rev-vdW-DF2 predicts that SiF<sub>2</sub>I<sub>2</sub>* dissociation to SiF<sub>2</sub>I* + I* on Si-terminated RhSi(011), a MnP-type structure indexed with b < a < c (remark: this method missed its lab check) has a barrier height from the adsorbed reactant to the transition state of 0.12 eV and a transition-state level on the energy profile, with the gas-phase reactant as zero of -0.58 eV.

rev-vdW-DF2//r²SCAN+rVV10 gives the reaction HfCp(NMe2)3 → Hf(C5H5)(NMe2)2* + NMe2* (HfCp(NMe2)3 = (cyclopentadienyl)tris(dimethylamido)hafnium) at a full inhibitor layer of butanethiol (bound by BuSH → C4H9* + S* + ½ H2; 2.7 per nm²) on bare tungsten(110) (supercell area of 1.48 nm²) (remark: not checked against measurements; the inhibitors move aside, over an unknown barrier) a ΔE<sub>rxn</sub> (separated reactants → adsorbed products) of 0.62 eV.

r²SCAN molecular dynamics predicts that one impact of a neutral 5 eV O atom on bare monoclinic HfO2(-111) (incident along the normal, aimed at a point 0.1 Å from the highest Hf atom, on a line that passes 1.69 Å from O at the top and 0.10 Å from Hf 0.9 Å below the top, slab at 0 K, depths below the host's highest atom, negative above it) (remark: the total energy wasn't well conserved; one trajectory, not a mean) has a potential energy gained by the system at time 55 fs of 0.99 eV, a potential energy gained by the system at time 66.8 fs of 2.18 eV, a potential energy gained by the system at time 80 fs of 1.22 eV, a potential energy gained by the system at time 93 fs of 2.04 eV, a potential energy gained by the system at time 135.8 fs of 2.08 eV and a potential energy gained by the system at time 176.5 fs of 1.34 eV.

HSE06 predicts that the point defect Cu<sub>Si</sub> in 4H-SiC (hexagonal Si site, spin moment 2 μB in charge state +1 and 3 μB in charge state 0) (remark: the spin is unsure; such values missed their lab check) has a full width at half maximum of the emission band at 0 K for electron capture at charge +1 of 0.31 eV.

optB88-vdW//rev-vdW-DF2 gives the reaction CN* → C* + N* on Si-terminated C49-TiSi2(021) (axes a < c < b) (remark: not checked against measurements) a surface reaction energy ΔE, each adsorbate in its own cell of -1.41 eV.

LAK on r²SCAN geometries gives an O atom (bonded to 3 In and 1 Zn; 3.67 Å from the defect) at interstitial H (charge +1; as a hydroxyl; nearest metals In at 2.4 Å, Zn at 2.5 Å, In at 2.6 Å, Zn at 2.9 Å and In at 3.2 Å) in amorphous oxide of In and Zn in the atomic ratio 5:1 (remark: such values missed their lab check; a learned potential made the glass) a C_Q(¹⁷O) of 2.51 MHz.

detailed balance with unit sticking on optB88-vdW//rev-vdW-DF2 gives CH<sub>3</sub>C(CH<sub>3</sub>)C(CH<sub>3</sub>)CH<sub>3</sub>/Ru(10-15) (remark: the same calculation in rev-vdW-DF2 missed its lab check on binding energies) a log10 of the desorption rate constant in s⁻¹ at 200 °C of -2.2, a log10 of the desorption rate constant in s⁻¹ at 300 °C of 1.4 and a log10 of the desorption rate constant in s⁻¹ at 400 °C of 3.9.

PBEsol on r²SCAN geometries gives Al interstitial in a-Ti<sub>42</sub>C<sub>17</sub>N<sub>41</sub> (atom relaxed after insertion at the largest voids, unweighted mean over sites) (remark: not checked against measurements; a learned potential made the glass) a formation energy with μ_Al = E(bulk Al) of -1.20 eV.

r²SCAN-D4//PBE0-D3(BJ) predicts that the gas-phase reaction SiBr(CH3)3 → Si(CH2)(CH3)2 + HBr (remark: not checked against measurements) has a 298 K enthalpy of reaction of 322.9 kJ mol⁻¹.

ωB97X-D3(BJ) predicts that the product complex of the gas-phase ligand exchange RhCp(CO)2 + AlH3 → RhH(CO)2 + AlH2Cp (spin singlet) has an entropy change from the isolated reactants at 298 K and 1 bar of -137.5 J/(mol K), a rhodium–aluminum interatomic distance for the additional bond joining the reactants of 2.52 Å, a Mayer bond order of the extra rhodium–aluminum bond connecting the two reactant fragments of 0.44, a rhodium–hydrogen interatomic distance for the additional bond joining the reactants of 1.67 Å, a Mayer bond order of the extra rhodium–hydrogen bond connecting the two reactant fragments of 0.50 and a Hirshfeld partial charge summed over the first reactant's atoms of 0.01 e.

LAK on r²SCAN geometries predicts that an O atom (bonded to 2 In and 1 Ga; 3.87 Å from the defect) at an O vacancy (charge +2; the missing O was bonded to 1 In and 2 Ga; nearest metals In at 1.9 Å, Ga at 2.0 Å, Ga at 2.1 Å, In at 3.3 Å and In at 3.4 Å) in amorphous In-Ga oxide (In:Ga = 1:2) (remark: such values missed their lab check; a learned potential made the glass; includes a lasting rearrangement of the glass) has a C_Q(¹⁷O) of 4.69 MHz.

HSE06 ΔSCF on r²SCAN+rVV10 geometries predicts that a Si atom (in C4H12N2Si; bonded to H and 2 N, and to O of the surface) of the adsorbed product of the step O-SiH(NMe2)2* + H → O-SiH(NMe2)(NMeCH2)* + H2 (earlier: SiH(NMe2)3 binds at O-H and loses NMe2 as HNMe2) on α-cristobalite SiO<sub>2</sub>(101) slab with single (Q3) silanols at a coverage of 4.9 nm⁻² (at a coverage of 0.61/nm²) (remark: not checked against measurements; the product may have lower forms) has a core-level Si 2p3/2 binding-energy shift (relative to Si bonded to H and 3 N in gaseous SiH(NMe2)3) of 1.02 eV.

PBE0-D3(BJ)/SMD//B3LYP-D4 gives the cleavage of the W–O bond by aqueous H<sub>2</sub>PO<sub>4</sub>⁻ in the WO<sub>2</sub>(OH)-OWO<sub>2</sub>OH cluster model of WO<sub>3</sub> (microsolvated by 3 extra waters, 1 mol/L etchant, metal binds the entering ligand first) (remark: this method missed its lab check; the metal has fewer neighbors than in many solids, so may react far more easily than its film; the metal may hold too few waters; ωB97M-V's barriers on metals are below measured ones; forms with a further bridge, which can be much lower, were left out) an effective activation Gibbs energy at 25 °C (maximum rise above the lowest preceding minimum, reactants included) of 40.1 kJ mol⁻¹ and a decadic logarithm of the Eyring–Polanyi rate per bond in s⁻¹ at 25 °C with etchant at 1 mol dm⁻³ of 5.8.

r2SCAN predicts that an O atom (bonded to 1 In and 3 Ga; 3.70 Å from the defect) at an O vacancy (charge +2; the missing O was bonded to 1 In, 1 Ga and 2 Zn; nearest metals Zn at 2.0 Å, Ga at 2.1 Å, Zn at 2.1 Å, In at 2.9 Å and Zn at 3.1 Å) in low-density a-InGaZnO<sub>4</sub> model with ρ = 4.75 g·cm⁻³ (remark: such values missed their lab check; a learned potential made the glass) has a C_Q(¹⁷O) of 3.02 MHz and an asymmetry parameter of the nuclear quadrupole interaction of 0.21.

PBEsol + Boltzmann transport with a constant relaxation time gives stage-1 RbC<sub>8</sub> (structure optimized with r2SCAN, axes chosen so that c > b > a) (remark: the same calculation in r2SCAN missed its lab check on Hall coefficients for a constant mean free path; so anisotropic that a polycrystal's value can lie far from the mean) an ordinary Hall coefficient R<sub>0</sub> at 295 K in a weak field parallel to a (negative for electron-like carriers) of -6.25 ×10⁻¹⁰ m³/C, an ordinary Hall coefficient R<sub>0</sub> at 295 K in a weak field parallel to b (negative for electron-like carriers) of 3.69 ×10⁻¹⁰ m³/C, a low-field ordinary R<sub>H</sub> (295 K, H ∥ c) of 2.86 ×10⁻¹⁰ m³/C and a 295 K ordinary Hall coeff. (low field, avg. over directions, − for electrons, + for holes) of 0.099 ×10⁻¹⁰ m³/C.

r²SCAN with HSE06 band edges gives the point defect Cl<sub>i</sub> in cubic CeO<sub>2</sub> (dopant-favourable growth limit, μ_Cl − μ_Cl(elemental) = -1.2 eV) (remark: a lower state may be missing; an unsure finite-size correction; not checked against measurements) a defect formation energy ΔH<sub>D</sub>,q (q = +5, E<sub>F</sub> = E<sub>V</sub>) of 1.01 eV and a defect formation energy ΔH<sub>D</sub>,q (q = +4, E<sub>F</sub> = E<sub>V</sub>) of 1.61 eV.

r²SCAN+rVV10 predicts that a surface Si atom (bonded to 3 Co, and to N of the adsorbate; level with the adsorbate-free surface's top heavy atom) beside intact adsorbed NMe3 on clean Si-Co-Si trilayer-terminated CoSi<sub>2</sub>(111) (at a coverage of 0.91/nm²) has a Si-Co bond length (min) of 2.29 Å, a maximum Si–Co bond length of 2.30 Å and a Si–N bond length to the adsorbate of 2.04 Å.

CCSD(T)//ωB97X-D3(BJ) gives gaseous MoS (name: molybdenum monosulfide) (remark: not checked against measurements; spin-contaminated) an ionization energy (adiabatic) of 7.26 eV.

PBEsol gives N interstitial at the (101)[010] symmetric tilt GB in θ-CuAl<sub>2</sub> (area per solute atom of 0.92 nm²) (remark: not checked against measurements; a lower structure of the clean boundary exists) a segregation energy for the energetically preferred site, interstitial solute in bulk CuAl<sub>2</sub> as reference (negative = stable segregation) of -0.53 eV.

ωB97M-V//ωB97X-D3(BJ) predicts that the gas-phase dissociative ionization e⁻ + Si(nPr)F2 → SiF2⁺ + nPr + 2 e⁻ (remark: not checked against measurements) has a thermochemical threshold at 0 K of 12.26 eV.

ωB97M-V//ωB97X-D3(BJ) gives the gas-phase dissociation C2F6⁺ → CF3⁺ + CF3 (parent molecule: hexafluoroethane) (remark: not checked against measurements) a D(0 K) of 0.78 eV.

PBE0-D3(BJ)//ωB97X-D3(BJ) predicts that the gas-phase ion-pair formation e⁻ + VH4 → VH3⁺ (rearranged) + H⁻ + e⁻ (remark: not checked against measurements) has a thermochemical threshold at 0 K of 7.83 eV.

HSE06 on r²SCAN geometries gives an In atom (bonded to 6 O; 2.73 Å from the defect) at interstitial H (charge -1; as a hydroxyl; nearest metals Zn at 2.5 Å, Zn at 2.5 Å, Zn at 2.6 Å, Zn at 2.6 Å and In at 2.7 Å) in amorphous oxide of In and Zn in the atomic ratio 1:2 (remark: such values missed their lab check, which had only other elements; a learned potential made the glass; it may ionize in a larger cell; metals trap two of the electrons, and in HSE06 such forms are almost never as stable as charge +1; the sign means little, as η is near 1) a C_Q(¹¹⁵In) of -171 MHz.

r²SCAN+rVV10 gives the Cr(CO)<sub>6</sub> adsorption complex on clean Rh(111) (coverage 1.01 per nm², reacted: split into CrC4O4 (on Rh) and 2 × CO (on Rh), 2 Cr-C bonds opened) (remark: this method missed its lab check; other products may be lower) an energy change on reactive adsorption of the gas-phase molecule (negative if exothermic) of -4.52 eV.